Simulation summary

We ran DD-RSH-CAM on the Bi_As defect in luzonite Ga₃AlAs₄ (chemically ordered alloy) and found that its sole stable charge state is 0.00 e.

When N on O's site next to Si on Hf's site in HfZrO4 (Pc) (polar orthorhombic phase, Hf and Zr in alternate (001) planes, charge +2, spin 1/2, on the O site with 2 Hf and 2 Zr at a mean 2.19 Å, about C1 symmetry, nucleus: O with 1 Hf at 2.05 Å and 2 Zr at 2.05 to 2.13 Å, 2.87 Å from the atom with the most spin) is calculated with DD-PBE0 on HSE06 geometries, the isotropic hyperfine interaction with the oxygen-17 nucleus is -3.22 MHz, the ¹⁷O dipolar hyperfine coupling T (A∥ = a_iso + 2T) is -1.27 MHz, the ¹⁷O quadrupole coupling constant is 1.17 MHz and the spin density integrated over the atom's Voronoi cell is 0.007 electrons.

When the Ge_C defect in Ti₃SiC₂ (P6₃/mmc, #194) is calculated with optB86b-vdW on r²SCAN geometries (remark: not checked against measurements), the defect formation energy of dissolved Ge, carbon chemical potential from diamond, Ge from its bulk is 3.79 eV.

When the band of the antisymmetric C-H stretch of CH3 bonded to N (the 2nd highest in wavenumber of 3 such; 12 modes per cell) at the reacting site after the step Hf(NMe2)4 → Hf(NMe2)3* + NMe2* on bare (101̄0) surface of GaN (1.0 nm² supercell) is calculated with r²SCAN+rVV10 (remark: not checked against measurements; the product may have lower forms), the I_IR per cell (E ⊥ surface) is 79 km/mol.

When a B_C-Sc_Si pair in 4H-SiC (4H polytype, charge -1, spin 1/2, on the hexagonal site of C and the quasi-cubic site of Si, about Cs symmetry, nucleus: B with 3 Si at 1.90 to 1.91 Å and 1 Sc at 2.15 Å, part of the defect and with the most spin) is calculated with PBEsol on HSE06 geometries, the ¹¹B Fermi contact term A_iso is 34.4 MHz, the ¹¹B anisotropic hyperfine constant b (A∥ = a + 2b) is 32.6 MHz, the ¹¹B quadrupolar coupling constant C_Q is 1.92 MHz and the spin density integrated over the atom's Voronoi cell is 0.491 electrons.

We ran ωB97X-D3(BJ) on an intermediate in the gas-phase oxidative addition of N₂H₄ to MoI₄ to give Mo(NH₂)₂I₄ (triplet PES, product bonds already made and reactant bonds still in place) and found that its interatomic distance for the N–N bond that undergoes cleavage is 1.43 Å, its Mayer index for the N–N bond that undergoes scission is 1.01, its molybdenum–nitrogen distance for the bond that the reaction forms is 2.15 Å and its Mayer bond order of the Mo–N bond formed in the reaction is 0.49.

We ran DD-PBE0 on HSE06 geometries on Cl on O's site next to Nb on Zr's site in monoclinic ZrO2 (P21/c) (charge -1, spin 1/2, on the O site with 3 Zr at a mean 2.09 Å, about C1 symmetry, nucleus: Zr with 7 O at 2.06 to 2.30 Å, 3.4 Å from the atom with the most spin) and found that its spin density integrated over the atom's Voronoi cell is 0.002 electrons.

We ran ωB97M-V/SMD//B3LYP-D4 on the second transition state in the aqueous cleavage of the Si-N bond of Si(NH2)2-NH in the ring Si(NH2)2NH(SiH2NH)3 (a cluster model of silicon nitride) by HF with H3O⁺ (3 further explicit waters, etchant at 1 mol/L, its parts already together, associative path; at this point: 2 H transfers) and found that its WBI(Si–N_leaving) is 0.80, its central Si atomic charge (IAO) is 1.72 e and its IAO-derived partial atomic charge on the N being displaced is -1.17 e.

We ran HSE06 on r²SCAN geometries on V_Ga at an undissociated perfect screw dislocation in GaAs (F4̄3m, #216) (Burgers vector 1/2⟨110⟩, line along ⟨110⟩, core structure: glide set, reconstructed with a double period, one defect per 16.0 Å of line) (remark: the same calculation in r2SCAN missed its lab check in Si; may include the metastable core's own relaxation) and found that its binding energy to the dislocation (positive = attractive) at a Fermi level 0.17 eV above the VBM is 2.00 eV and its binding energy to the dislocation (positive = attractive) at a Fermi level 1.16 eV above the VBM is 1.05 eV.

When the ligand transfer F* + TiCl4 → Cl* + TiFCl3, which hands Cl to a top Sn atom (originally bonded to 6 F; already with 2 Cl in place of as many F) on (001)-oriented SnF₄ surface (surface unit cell of 1.65 nm²) is calculated with RPBE//r²SCAN+rVV10 (remark: r2SCAN+rVV10 missed its lab check on barriers; a higher saddle may lie on the way; a lower path may exist), the barrier height measured from the adsorbed state is 0.59 eV, the relative energy of the transition state, with the separated reactants as zero is 0.98 eV, the reverse barrier from the adsorbed products is 0.06 eV and the effective activation energy E_a,eff (largest uphill climb from any state to a later one, desorption included) is 0.98 eV.

When an O atom (bonded to 1 In and 2 Ga at 1.86 to 2.19 Å) in amorphous In-Ga-Zn oxide (In:Ga:Zn = 1:4:1) (defect-free, quenched sample 3) is calculated with r²SCAN with semicore states (remark: such values missed their lab check; a learned potential made the glass), the oxygen-17 quadrupolar coupling C_Q is 3.80 MHz.

We ran PBEsol on HSE06 geometries on a Mg_Al-Mg_Al pair in theta-Al₂O₃ (charge +1, spin 3/2, on the Al site with 4 O at a mean 1.77 Å and the Al site with 6 O at a mean 1.93 Å, about C1 symmetry, nucleus: O with 3 Al at 1.78 to 1.96 Å, 4.84 Å from the atom with the most spin) and found that its isotropic hyperfine interaction with the oxygen-17 nucleus is -8.82 MHz, its ¹⁷O dipolar hyperfine coupling T (A∥ = a_iso + 2T) is -11.9 MHz, its ¹⁷O quadrupole coupling constant is -0.71 MHz and its spin density integrated over the atom's Voronoi cell is 0.222 electrons.

We ran r²SCAN+rVV10 on the reaction CoCp(CO)2 → Co(C5H5)(CO)* + CO* (dissociative adsorption) on clean Ni(111) (surface cell area 0.83 nm²) and found that its q_Bader of the reacting Co atom at the TS is 0.63 e and its q_Bader of the reacting C atom at the TS is 0.55 e.

When the Cu_Hf defect in HfSiO₄ (I4₁/amd, #141) (charge -1, spin 1, about C2v symmetry, nucleus: Cu with 6 O at 1.99 to 2.18 Å, part of the defect and with the most spin) is calculated with DD-PBE0 on HSE06 geometries (remark: transition-metal guests' couplings missed their lab check; the orbital term is left out, and may be large), the axial hyperfine parameter b of copper-63 (A∥ = a_iso + 2b) is 27.5 MHz.

We ran r²SCAN on r²SCAN+rVV10 geometries on a surface W atom (bonded to 10 W, and to Cl and Al of the adsorbate; 0.1 Å above the adsorbate-free surface's top heavy atom) beside the adsorbed product of the step AlCl3 → AlCl2* + Cl* on clean W(110) (adsorbed at a surface density of 0.88 × 10¹⁴ per cm²) (remark: the product may have lower forms) and found that its ground-state QTAIM charge of W is 0.20 e and its W Bader charge (core-hole state, incl. hole charge) is -0.41 e.

When a Ga atom (neighbours O at 1.82, 1.84 and 1.88 Å; H at 1.58 Å; nearest metal Zn at 2.90 Å; 1.58 Å from the defect) at an O vacancy with one H 4.1 Å away (charge -1; as H on metal; the missing O was bonded to 2 Ga and 1 Zn; the metals nearest to the vacant site are Zn at 1.3 Å, Ga at 1.4 Å, Ga at 2.5 Å, Ga at 3.3 Å and Ga at 3.7 Å) in amorphous Ga-Zn oxide (Ga:Zn = 2:1) is calculated with r²SCAN ΔSCF (remark: not checked against measurements; a learned potential made the glass; metals trap two of the electrons; includes a lasting rearrangement of the glass; without the cell's charged background, about 0.2 eV higher per unit of positive charge), the ΔE_B(Ga 2p) with respect to the pristine-film Ga average is -0.11 eV.

We ran LAK on r²SCAN geometries on an O atom (bonded to 2 In and 1 Ga; to 3 In and 1 Ga without the defect; 1.72 Å from the defect) at interstitial H (charge -1; as a hydroxyl; nearest metals Ga at 2.4 Å, In at 2.6 Å, Ga at 2.8 Å, In at 3.0 Å and In at 3.1 Å) in indium gallium oxide (amorphous, 2 In per 1 Ga) (remark: such values missed their lab check; a learned potential made the glass; metals trap two of the electrons, and in HSE06 such forms are almost never as stable as charge +1) and found that its oxygen-17 quadrupolar coupling C_Q is 3.21 MHz.

We ran r²SCAN molecular dynamics on one impact of a neutral 50 eV Ar atom on p(2×2)-reconstructed Si(100) (initially bare, buckled dimers) after an uptake of 10.2 Cl atoms nm⁻² (normal incidence (polar angle 0°), impact parameter 0.1 Å to the highest atom (Cl), 0.10 Å to Cl 1.0 Å above the top and 1.68 Å to Si at the top, slab temperature 0 K) (remark: not checked against measurements; one trajectory, not a mean) and found that its energy along the normal that the reflected Ar lacks to escape is 0.03 eV, its lateral kinetic energy of the reflected Ar (as it comes clear) is 0.13 eV, its kinetic energy of the SiCl2 ejected from the front is 0.57 eV, its exit angle of the SiCl2 ejected from the front (from the normal) is 22 degrees and its rotational and vibrational kinetic energy of the SiCl2 ejected from the front (as it comes clear) is 0.74 eV.

When subsurface F_i at the Si-terminated hexagonal MoSi₂(101̄1) surface (most favorable subsurface site in the 2.15–4.3 Å depth range for the most weakly adsorbed atom at a coverage of 5.6 F atoms per nm² (4 per supercell), the rest left on the surface) is calculated with BEEF-vdW on rescaled rev-vdW-DF2 geometries (remark: the same calculation in rev-vdW-DF2 missed its lab check on pure metals; metastable, as a structure with a displaced host atom lies lower), the E − E(F on surface) is 5.20 eV.

We ran PBEsol (partly with r²SCAN force constants) + T-matrix and Boltzmann transport on Cr on In's site in zinc-blende InAs (F-43m) (charge +1, 2 unpaired electrons, no free-carrier scattering) (remark: the same calculation in r2SCAN missed its lab check on dopants that give free carriers; the defect's scattering is probably a little low; leaves out scattering by the defect's spin or reorientation; the host's gap nearly or wholly closes in this functional; sensitive to a small gap between the defect's levels) and found that its critical defect concentration for a 10% drop in κ_L at 300 K is 1.7e+19 per cm³ and its critical defect concentration for a 50% drop in κ_L at 300 K is 2.8e+20 per cm³.

When an O atom (bonded to 2 In and 2 Zn; 3.25 Å from the defect) at an O vacancy with one H 2.2 Å away (charge -1; as H on metal; the missing O was bonded to 4 Zn; the metals nearest to the vacant site are Zn at 1.6 Å, Zn at 1.6 Å, Zn at 1.9 Å, Zn at 2.3 Å and Zn at 3.4 Å) in indium zinc oxide (amorphous, 1 In per 5 Zn) is calculated with r2SCAN (remark: such values missed their lab check; a learned potential made the glass; it may ionize in a larger cell; metals trap two of the electrons, and in HSE06 such forms are almost never as stable as charge +1), the oxygen-17 quadrupolar coupling C_Q is 2.82 MHz and the quadrupole asymmetry parameter η is 0.27.

When gaseous LaOCl (name: chlorooxolanthanum) is calculated with binary-encounter-Bethe (BEB) theory on G0W0 levels//ωB97X-D3(BJ) (remark: not checked against measurements), the total electron-impact ionization cross section at 70 eV is 12.2 Å², the total electron-impact ionization cross section at 100 eV is 11.7 Å², the total electron-impact ionization cross section at 200 eV is 9.08 Å², the total electron-impact ionization cross section at 500 eV is 5.26 Å² and the total electron-impact ionization cross section at 1000 eV is 3.16 Å².

When Zr interstitial in hydrogenated amorphous silicon nitride (a-SiN:H, 20 at.% H) (in charge state +1, E_F = (E_VBM + E_CBM)/2, averaged over the most favourable site per cell) is calculated with r2SCAN (remark: not checked against measurements; the glass is a bond-switching model; the guest binds to a flaw of the glass in some cells), the heat of solution relative to bulk Zr is -0.01 eV and the incorporation energy relative to an isolated Zr atom is -5.68 eV.

We ran r²SCAN+rVV10 on an O atom (in HO2; bonded to H and O; accepting an H bond from O, donating an H bond to O) of the adsorbed product of the step OH* + H2O2 → OOH* + H2O on hydroxylated rutile SnO₂(110) with 4.7 terminal and 4.7 bridging OH per nm² (adsorbed at a surface density of 0.78 × 10¹⁴ per cm²) (remark: the product may have lower forms) and found that its O–H bond length is 0.99 Å, its O–O bond length is 1.45 Å, its H···A hydrogen-bond length (accepted from O) is 1.63 Å, its H···O hydrogen-bond length (as donor) is 1.80 Å and its z − z(top heavy atom of the adsorbate-free surface) is 0.7 Å.

When H_i defect in amorphous Sn-Zn oxide, cation ratio Sn:Zn = 2:1 (site-averaged) is calculated with HSE06 (relaxed in HSE06) (remark: a learned potential made the glass; not checked against measurements; some of its traps are shallow in r2SCAN, and may ionise in a larger cell), the E_rel of OH next to two trapped electrons (charge -1, hydride taken as zero) is -1.03 eV.

When an Oᵢ-Oᵢ pair in cubic Y₂O₃ (charge -1, spin 1/2, about C1 symmetry, nucleus: O with 4 Y at 2.22 to 2.29 Å, 2.78 Å from the atom with the most spin) is calculated with DD-PBE0 on HSE06 geometries (remark: this charge is never the stable one), the isotropic hyperfine interaction with the oxygen-17 nucleus is -5.19 MHz, the ¹⁷O dipolar hyperfine coupling T (A∥ = a_iso + 2T) is -4.72 MHz, the ¹⁷O quadrupole coupling constant is -0.77 MHz and the spin density integrated over the atom's Voronoi cell is 0.026 electrons.

We ran r2SCAN on an In atom (bonded to 4 O; to 6 O without the defect; 2.64 Å from the defect) at an O vacancy with two H 4.1 and 4.2 Å away (charge 0; as two H on metals; the missing O was bonded to 4 In; the metals nearest to the vacant site are In at 2.3 Å, In at 2.6 Å, In at 2.6 Å, In at 2.8 Å and Zn at 3.0 Å) in amorphous In-Zn oxide (In:Zn = 1:2) (remark: not checked against measurements; a learned potential made the glass; with the core hole its sign may differ) and found that its initial-state In 1s core-level binding energy shift relative to the In average in the defect-free film is 0.29 eV and its ΔE_B(In 1s, initial state) with respect to the same site in the defect-free cell is 0.26 eV.

We ran r²SCAN+rVV10//rev-vdW-DF2 on Rh(CH₂CHCH₂)(CO)₂(ads) on (Al,Rh)-terminated RhAl(110) with preadsorbed Al (15.8 nm⁻²) (1.01 nm² surface supercell) (remark: the same calculation in rev-vdW-DF2 missed its lab check on clean surfaces; the surface itself rearranges) and found that its adsorbate binding energy (negative = attractive) is -1.91 eV.

We ran ωB97M-V//ωB97X-D3(BJ) on the gas-phase proton-transfer reaction CuCl + CH₃CH₂OH → Cu(CH₃CH₂O) + HCl (remark: this method missed its lab check on transition metals' reaction enthalpies) and found that its ΔH of reaction at 298 K is 126.0 kJ/mol, its Gibbs free energy of the products relative to the reactants at 100 °C and 1 bar is 126.4 kJ/mol, its Gibbs free energy of the products relative to the reactants at 200 °C and 1 bar is 126.7 kJ/mol, its Gibbs free energy of the products relative to the reactants at 300 °C and 1 bar is 127.1 kJ/mol and its Gibbs free energy of the products relative to the reactants at 400 °C and 1 bar is 127.4 kJ/mol.

When thermal atomic layer deposition of Ir by exposing Ir(211) to (η⁵-C₅H₄Et)Ir(η⁴-1,3-C₆H₈), O₃ and H₂ in that order (doses: 10 Pa for 2 s then 100 Pa for 10 s then 100 Pa for 10 s, with 5 s purges, chd: 1,3-cyclohexadiene) is calculated with a mean-field microkinetic model on RPBE//rev-vdW-DF2 (worse than guessing on published processes) (remark: this model missed its lab check; every site acts as a step edge in the model; the precursor already loosens a ligand as it lands; the model has no sink for the precursor's carbon, so any that stays limits growth; etching; that may be false, as this functional puts deposition too far uphill; etching may be this functional's error), the net areal density of Ir atoms added per cycle at 100 °C is -6.6e+06 atoms/nm², the net areal density of Ir atoms added per cycle at 200 °C is -5.8e+06 atoms/nm², the net areal density of Ir atoms added per cycle at 300 °C is -5.3e+06 atoms/nm² and the net areal density of Ir atoms added per cycle at 400 °C is -4.9e+06 atoms/nm².

We ran r²SCAN+rVV10 on a surface Ta atom (bonded to 10 Ta, and to Si of the adsorbate; level with the adsorbate-free surface's top heavy atom) beside the adsorbed product of the step SiHMe3 → SiMe3* + H* on bare Ta(110) (coverage 0.81 per nm²) (remark: the product may have lower forms) and found that its minimum bond distance r_min(Ta–Ta) is 2.78 Å, its maximum bond distance r_max(Ta–Ta) is 3.30 Å and its d(Ta–Si_ads) is 2.75 Å.

We ran r²SCAN on HSE06 geometries on a Cl_O-Li_Ga pair in monoclinic Ga₂O₃ (charge 0, spin 1/2, on the Ga site with 4 O at a mean 1.84 Å and the O site with 3 Ga at a mean 1.91 Å, about C1 symmetry, nucleus: Li with 3 O at 1.78 to 1.88 Å and 1 Cl at 2.27 Å, part of the defect, 1.88 Å from the atom with the most spin) (remark: the sign means little, as η is near 1) and found that its C_Q(⁷Li) is -0.32 MHz.